{"compound": "tetragonal CaTiAu₂Sn₂", "space_group": "I4̄2d, tetragonal", "system": "temperature: 300", "method": "DFT-r2SCAN", "lattice thermal conductivity along the c axis at 300 K (BTE, r2SCAN) [W m⁻¹ K⁻¹]": 4.80}